According to r2SCAN+rVV10 with HSE06 band edges, an interstitial Ru atom in ordered InAs₀.₂₅P₀.₇₅ (P-43m, No. 215) (an ordered alloy, with the pure elements as reservoirs) (remark: a lower state may be missing; not checked against measurements) has a formation energy with the Fermi level at midgap of 2.90 eV and a stable charge state q at midgap EF of 1 e. According to transition-state theory on r2SCAN+rVV10, the etch step (*Si)2(*SiH)SiH + HF(g) → (*Si)(*SiH)SiHF + *SiH (HF breaking the Si-Si back bond) on Si(100)-(2×1), with one H on each dimer atom (1.18 nm² cell) (remark: this method missed its lab check on barriers) has a log10 of the reaction rate per free site (s⁻¹) from the gas at 1 Torr and 25 °C of -19.1, a log10 of the reaction rate per free site (s⁻¹) from the gas at 1 Torr and 250 °C of -9.4, a log10 of the reaction rate per free site (s⁻¹) from the gas at 1 Torr and 600 °C of -4.2, a base-10 logarithm of the forward rate constant in s⁻¹ at 25 °C, with the adsorbed state as the initial state of -13.4 and a base-10 logarithm of the forward rate constant in s⁻¹ at 250 °C, with the adsorbed state as the initial state of -2.4. According to HSE06 ΔSCF on r2SCAN geometries, a metal with a share of the trapped electrons at interstitial H (charge -1; with two electrons trapped on metals) in a-InGaZnO₄ obtained at a quenching rate of 270 K ps⁻¹ (remark: not checked against measurements; a learned potential made the glass; some sites include a lasting rearrangement of the glass; most sites are probably less stable than at charge +1) has a 1σ of the Ga 2p CLS (N = 8 sites with Ga as that atom) of 0.27 eV. At the r2SCAN+rVV10 level, the reaction P=O + NH3 → P(NH2)-OH of one molecule with one P=O bond in borophosphosilicate glass (BPSG) with 3 B and 2 P atoms per 14 Si atoms (Si₂₈B₆P₄O₇₅ cell) (at one 1.45 Å bond picked for a low transition state, with the attacked P bonded to O at 1.45, O at 1.56, O at 1.57 and O at 1.58 Å, and the double bond's O to P at 1.45 Å, the 2nd of 2 such, with the molecule beside it, before it reacts) (remark: the glass is a bond-switching model) shows an atoms-in-molecules (AIM) charge on the P undergoing attack of 3.77 e, a Bader charge on the O atom of the double bond of -1.46 e, a net Bader charge on the reacting molecule's N of -1.20 e and a q_Bader(transferred H) of 0.42 e. At the r2SCAN level, Zr on Ta's site at the stacking fault on (0001) in TaSi2 (P6222) (with a shift of 1/6[2-1-10]) (remark: not checked against measurements) shows a segregation energy at the site closest to the fault plane (negative = bound) of -0.022 eV and a Δγ per 1% of sites (dilute random solution estimate) of 2.8 mJ/m². At the r2SCAN-D4//PBE0-D3(BJ) level, the gas-phase reaction SiCl3(dmae) → SiCl3 + dmae (dmae: 2-dimethylaminoethoxo) (remark: not checked against measurements) shows a bond dissociation enthalpy at 298 K of 434.6 kJ mol⁻¹. At the transition-state theory on r2SCAN+rVV10 level, AlCl3 adsorbed on a full inhibitor layer of (dimethylamino)trimethylsilane (bound by SiMe3(NMe2) → SiC5H14N* + ½ H2; 2.0 per nm²) on bare W(110) (1.48 nm² cell) (remark: not checked against measurements; with estimated vibrations) shows an Arrhenius E_des for intact molecular desorption at 250 °C of 1.30 eV, a lg(A/s⁻¹) for desorption of the undissociated molecule, T = 250 °C of 16.7, a log10 k_des (k_des in s⁻¹) for desorption of the intact molecule at 150 °C of 1.2, a log10 k_des (k_des in s⁻¹) for desorption of the intact molecule at 250 °C of 4.2 and a log10 k_des (k_des in s⁻¹) for desorption of the intact molecule at 350 °C of 6.2. At the transition-state theory on r2SCAN+rVV10 level, tricarbonyl(trimethylenemethane)ruthenium adsorbed on a full inhibitor layer of (tert-butyl)(dimethylamino)dimethylsilane (bound by SiMe2(tBu)(NMe2) + H* → SiC6H15* + C2H7N; 2.1 per nm²), less one molecule per cell, on amorphous SiO2 with 4.1 OH per nm² (1.45 nm² cell, gas at 10 Pa) (remark: not checked against measurements; one patch of a glass that a learned potential made; the slab has a lower form; with estimated vibrations) shows a log10 θ_mol,eq (fractional, non-reactive) at 250 °C of -8.1. At the r2SCAN + a Boltzmann size-effect model level, theta-TaN ((10-11) top surface, current along [-12-10], single crystal with fully diffuse surfaces) (remark: not checked against measurements; its bulk resistivity comes from a calculation that missed its lab check) shows a 295 K resistivity of a square nanowire, 5 nm × 5 nm cross-section of 378 μΩ cm, a 295 K resistivity of a square nanowire, 10 nm × 10 nm cross-section of 211 μΩ cm and a 295 K resistivity of a square nanowire, 20 nm × 20 nm cross-section of 124 μΩ cm. According to transition-state theory on r2SCAN+rVV10, tetrakis(dimethylamido)hafnium adsorbed on a full inhibitor layer of aniline (bound by aniline + OH* → C6H6N* + H2O; 4.5 per nm²), less one molecule per cell, on amorphous Al₂O₃ with 7.2 OH/nm² (1.11 nm² cell) (remark: not checked against measurements; one patch of a glass that a learned potential made; the slab has a lower form; with estimated vibrations) has an Arrhenius E_des for intact molecular desorption at 250 °C of 0.64 eV, a lg(A/s⁻¹) for desorption of the undissociated molecule, T = 250 °C of 19.1, a log10 k_des (k_des in s⁻¹) for desorption of the intact molecule at 150 °C of 11.4 and a log10 k_des (k_des in s⁻¹) for desorption of the intact molecule at 250 °C of 12.9. According to B3LYP-D4/C-PCM, the first transition state in the aqueous cleavage of the Ge-H bond of GeH(SiH3)(OH)-H (a cluster model of SiGe) by HF (3 further explicit waters, etchant at 1 mol/L, associative path; at this point: Ge-F forms and 4 H transfers) has a Ge-H bond distance (bond to the leaving group) of 1.538 Å, a magnitude of the imaginary frequency ν‡ of 359 cm^-1, a length of the forming Ge–F bond of 2.167 Å and a forming bond–leaving group bond angle of 84 degrees. According to r2SCAN+rVV10 on rescaled rev-vdW-DF2 geometries, one I atom filling a single Al vacancy in the top atomic layer of the Al-terminated (110) facet of Al₃Ta (I relaxes off the site) (remark: the same calculation in rev-vdW-DF2 missed its lab check on pure metals) has an energy to replace one aluminum atom with iodine, referred to gaseous HI less half a molecule of H₂ and to solid aluminum of -0.31 eV and a segregation energy relative to the equivalent site 5.3 Å below the surface (negative if this site is favored) of -4.76 eV. At the PBE0-D3(BJ)//ωB97X-D3(BJ) level, the gas-phase dissociation MoCl3(NCMe)2 → MoCl2(NCMe)2 + Cl (NCMe: acetonitrile) (remark: not checked against measurements) shows an energy required to break the bond at T = 0 K of 3.40 eV. At the r2SCAN level, the Ru_Al-H_i pair in Al (Fm-3m, No. 225) (108-site supercell, 3.34 Å apart, sharing 3 host neighbours, H beside 6 Al) shows a nearest H–Al separation of 1.96 Å. According to harmonic transition-state theory on rev-vdW-DF2, the reaction MoCl5* + SiH3* → MoCl4* + SiH3Cl* on Si-terminated hexagonal MoSi2(10-11) (remark: this method missed its lab check on barriers; the surface itself rearranges; close to its periodic image, so may depend on the cell's size; only an estimate, as no saddle converged) has a common logarithm of the rate constant of the forward reaction in s⁻¹ per site, at 200 °C and unit coverages of 0.0, a common logarithm of the rate constant of the forward reaction in s⁻¹ per site, at 300 °C and unit coverages of 2.3, a common logarithm of the rate constant of the forward reaction in s⁻¹ per site, at 400 °C and unit coverages of 3.8 and a log10 of the reverse reaction rate per site in s⁻¹ at unit coverages and 300 °C of 3.7. At the r2SCAN level, an O atom (bonded to 1 In and 2 Ga; 3.11 Å from the defect) at interstitial H (charge -1; as a hydroxyl; nearest metals Ga at 2.5 Å, In at 2.6 Å, Ga at 2.8 Å, In at 3.2 Å and In at 3.3 Å) in non-crystalline In-Ga oxide of metal composition In:Ga = 1:1 (remark: not checked against measurements; a learned potential made the glass; metals trap two of the electrons, and in HSE06 such forms are almost never as stable as charge +1; without the cell's charged background, about 0.2 eV higher per unit of positive charge; with the core hole its sign may differ) shows an initial-state O 1s core-level shift (CLS) from the mean O binding energy in the defect-free film of 0.45 eV and an O 1s binding energy shift in the initial-state approximation, relative to the same atom without the defect of 0.03 eV. According to HISS, (O₂)_i in amorphous In–Ga–Zn–O (In:Ga:Zn = 3:1:2) (remark: a learned potential made the glass; not checked against measurements, and a related check on crystals missed) has a site-to-site standard deviation of the 0/-2 thermodynamic transition level (sites beside voids) of 0.39 eV, a site-to-site standard deviation of the 0/-1 thermodynamic transition level (sites beside voids) of 0.63 eV and a site-to-site standard deviation of the -1/-2 thermodynamic transition level (sites beside voids) of 0.43 eV. According to PBEsol, Zr-alloyed CaTiO₃ perovskite with 7 Zr on the Ti sublattice per 8 formula units (one quasi-random cell, stress-free, space group P-1, pseudocubic axes a ≤ b ≤ c, single domain at 0 K and fixed strain) (remark: the same calculation in r2SCAN+rVV10 missed its lab check; a very soft mode makes the permittivity uncertain along one axis; r2SCAN+rVV10 overestimates undoped CaTiO3's permittivity) has an average total (electronic + ionic) dielectric constant of 71.9, a static dielectric constant along a of 107, a b-axis static k value of 53.8 and a static dielectric constant along c of 54.5. At the CCSD(T)//ωB97X-D3(BJ) level, the gas-phase dissociative electron attachment e⁻ + SiH3(dmae) → SiH2(dmae) + H⁻ (dmae: 2-dimethylaminoethoxo) (remark: not checked against measurements) shows a thermodynamic threshold energy at 0 K of 3.13 eV. According to ωB97M-V/C-PCM//B3LYP-D4, the H₂PO₄⁻-assisted reaction Si(OSiH₃)F₂-OSiH₃ + H2O (aq, Si-O cleavage, SiO₂ cluster model) (3 further explicit waters, etchant at 1 mol/L, associative path) (remark: this method missed its lab check; the change with temperature is unreliable) has a log10 k (Eyring, per bond, k in s⁻¹, 80 °C, 1 M etchant) of 5.6 and a log10 k (Eyring, per bond, k in s⁻¹, 160 °C, 1 M etchant) of 5.1. According to HSE06-D3(BJ)//r2SCAN+rVV10, the reaction Si2H6(g) → Si2H5* + H* (dissociative adsorption) at the two atoms of one dimer (bare Ge and bare Ge) on otherwise H-passivated Ge(001)-2×1 surface (2.56 nm² cell) (remark: not checked against measurements) has an adsorption energy before reaction, E(adsorbed) − E(separated) of -0.67 eV and an E(product) − E(separated reactants) of -1.95 eV. According to PBEsol, rutile TiO2 with 1 Mg for Ti and 2 Ta for Ti in 16 formula units (lowest arrangement found, stress-free, space group Cm, the ideal rutile cell's axes a ≤ b) (remark: not checked against measurements; the rutile cell can't hold a distortion that may lower it; functionals disagree on how polar it is; undoped rutile TiO2 comes out much too soft; includes local shifts around the defects) has an average polar displacement of Ti along a of 0.010 Å, an average Ti polar off-centering along b of 0.010 Å and a mean polar off-centring of titanium along the c axis of 0.041 Å. At the LDA on r2SCAN+rVV10 geometries level, a vacuum-separated Hf₀.₅Zr₀.₅O₂ (001) slab containing 6 cation layers and constructed from the monoclinic structure (space group P21/c) (Hf and Zr in alternate planes, 2×1 cell, bare) (remark: not checked against measurements) shows a γ_surf (mean of both faces) of 1.9 J/m², an energy with respect to the bulk monoclinic (P21/c) phase of 523.8 meV per cation, a bulk energy of the parent phase with respect to monoclinic P21/c bulk of 0.3 meV per cation and an absolute vacuum-level difference between the two surfaces of 0.43 eV. At the r2SCAN molecular dynamics level, the recoil ejection of F from the surface of Si0.5Ge0.5(100)-(2×1), with one H on each dimer atom, then modified (H replaced by F: 0.8 per nm²) (kick along the outward normal to the F atom, which has 1 F-Si bond to the surface and lies 0.06 Å below the highest atom, 1.22 nm² cell at 0 K) (remark: not checked against measurements; from the kinematics of one elastic head-on hit from behind, so not a sputtering threshold) shows a binary-collision lower limit on the He ion energy needed for the threshold recoil of 11.6 eV, a binary-collision lower limit on the Ne ion energy needed for the threshold recoil of 6.65 eV, a binary-collision lower limit on the Ar ion energy needed for the threshold recoil of 7.61 eV, a binary-collision lower limit on the Kr ion energy needed for the threshold recoil of 11.0 eV, a binary-collision lower limit on the Xe ion energy needed for the threshold recoil of 15.0 eV and a knock-on threshold (incident electron energy) of 54.6 keV.